With r²SCAN+rVV10, we obtain for PbHgSeTe (P-6m2) a theoretical density of 6.706 g/cm^3, an average distance from each atom to its closest neighbor of 2.839 angstrom, a cell length a of 4.933 angstrom, a lattice constant c of 14.44 angstrom and a mean distance between the lead site and the 4 closest atoms of 2.930 angstrom.

Calculations on ordered Ge0.625Si0.375 (Amm2) with PBEsol yield a volume per atom of 21.6 Å^3/atom.

With PBEsol, we obtain for MoGaSb (I4mm) (remark: without LO-TO splitting) an ω_max(Γ) of 238 1/cm.

Calculations on ZrRuRhGa (F-43m) (+3.38% shear strain between [110] and [001]) with PBEsol yield a frequency of the lowest Γ-point optical mode (negative values denote imaginary frequencies) of 169.4 1/cm.

Calculations on GaAlBAs3 (P3m1) (+1.5% biaxial strain in the (0001) plane) with PBEsol yield a volume per atom of 20.1 Å^3/atom.

Calculations on Sr6As3I2Cl (C2/m) with MACE-MPA-0 (machine-learned potential) yield a GH of 16.27 GPa, an E_Hill of 40.58 GPa, a maximum phonon frequency at Γ (simulation cell) of 159.8 1/cm, a ΔE_mix vs. R-3m Sr2AsCl and R-3m Sr2AsI of 9.608 meV atom⁻¹, a ν (Hill average) of 0.247 and a speed of sound (longitudinal, polycrystalline) of 3.440 km/s.

With PBEsol, we obtain for NaLi2AcP2 (P-3m1) a volume per atom of 19.7 Å^3/atom.

With HSE06, we obtain for RhPt5 (Cmmm) (+3% biaxial strain in the (010) plane, other dimensions held) a frequency of the lowest Γ-point optical mode (negative values denote imaginary frequencies) of 85.15 1/cm.

Calculations on ordered Ga0.25Al0.75As0.25Sb0.75 (P3m1) with PET-OMAD-S (machine-learned potential) yield a bulk elastic modulus of 53 GPa.

Calculations on LaAg4 (I4/mmm) with PET-OMat-S (machine-learned potential) yield a volume per atom of 22.4 Å^3/atom.

Calculations on H4SnNI3 (R3) with rVV10 yield a calculated Eg of 1.82 eV.

With PBEsol, we obtain for ScRu2P2 (I4/mmm) a near-Fermi-level density of states (DOS, window half-width ≈ 0.2 eV) of 0.391 states/eV per atom, a GH of 99.05 GPa, an E_Hill of 255.6 GPa, an elastic stiffness c11 of 353.1 GPa, an elastic stiffness c12 of 145.3 GPa and an elastic stiffness c13 of 122.2 GPa.

Calculations on zircon-type yttrium orthovanadate (-4.5% biaxial strain in the (001) plane) with r2SCAN yield an E_strain of 49.01 meV atom⁻¹ and an avg. in-plane stress (+ = tension) of -14.12 GPa.

Calculations on zinc-blende cadmium selenide (+2.4% biaxial strain in the (110) plane) with Stillinger-Weber (force field) yield an E_strain of 10.56 meV atom⁻¹ and an avg. in-plane stress (+ = tension) of 2.488 GPa.

Calculations on ordered Ga0.625Al0.375P (P3m1) with PBEsol yield a static k value of 11.7.

Calculations on MgZn2Hg3Se4Te2 (Cm) with AM05 yield a harmonic mean of the directional hole effective masses of 0.173 m_e and a ΔE_mix vs. P31m MgZn5Se4Te2 and P31m MgHg5Se4Te2 of -3.617 meV atom⁻¹.

Calculations on CsRbPbBrI3 (Imm2) with PET-MAD-S 1.6 (machine-learned potential) yield a volume per atom of 50.4 Å^3/atom.

With PBEsol, we obtain for Y2Ga2AlAs5 (R3m) (remark: without LO-TO splitting) an ω_max(Γ) of 348 1/cm.

Calculations on HfNi4Al3 (P4/mmm) with MS-B86bl yield a volume per atom of 12.9 Å^3/atom.

With PBEsol, we obtain for ScZr2 (I4/mmm) a frequency of the lowest Γ-point optical mode (negative values denote imaginary frequencies) of 78.76 1/cm.

Calculations on KIF2 (P6_3/mmc) (-3% biaxial strain in the (10-10) plane) with PET-MAD-S 1.6 (machine-learned potential) yield a frequency of the lowest Γ-point optical mode (negative values denote imaginary frequencies) of -40.81 1/cm.

With PBEsol, we obtain for Cs4TlCl5 (I4) a static k value of 8.9.

With GW (G0W0 from HSE06), we obtain for ScInSe2 (P6_3/mmc) (-1% biaxial strain in the (0001) plane) a calculated Eg of 0.53 eV.

With LAK, we obtain for ordered Mo0.5W0.5Pt4 (P4/m) an E_f of -0.26 eV atom⁻¹.

With PBEsol, we obtain for LaAlSeS (Pm) a volume per atom of 22.1 Å^3/atom.

Calculations on Ba2Zn2SiPb (P-6m2) (+1.5% shear strain between [1-100] and [11-20]) with N12 yield a near-Fermi-level density of states (DOS, window half-width ≈ 0.2 eV) of 0.415 states/eV per atom, an E_strain of 0.495 meV atom⁻¹ and a τ_shear of 0.365 GPa.

With r2SCAN, we obtain for ZrGaSi2 (I4/mmm) (remark: without LO-TO splitting) an ω_max(Γ) of 287 1/cm.

With r2SCAN, we obtain for NaYO2 (P63/mmc) (+1% uniaxial strain along [11-20]) a cell length a of 3.393 angstrom, a lattice constant c of 11.24 angstrom, a theoretical density of 4.237 g/cm^3, an average distance from each atom to its closest neighbor of 2.344 angstrom, a shortest bond length from O to its first coordination sphere of 2.280 angstrom and a longest O bond length in the first coordination shell of 2.572 angstrom.

With HSE06, we obtain for MnAl2S2Se2 (P1) a volume per atom of 23.8 Å^3/atom.

As measured, unstrained AlSb (sphalerite, F-43m) has a band gap of 1.6 eV (298 K). Calculations on aluminum antimonide (AlSb) (+2% uniaxial strain along [110]) with RS-DDH yield a calculated Eg of 1.48 eV.

Calculations on BaCdOTe (P63mc) with PBEsol yield an E_f of -1.57 eV atom⁻¹.

Calculations on BiIn3Te6 (R3m) with rVV10 (remark: without LO-TO splitting) yield an ω_max(Γ) of 139 1/cm.